Computed values

| Compound | Symmetry | Method | Remark | Heat of formation [eV atom⁻¹] |
|---|---|---|---|---|
| Co2Si2V | I4/mmm | r2SCAN | doubtful: a missing or small moment may come from starting with too little spin, or none | -0.26 |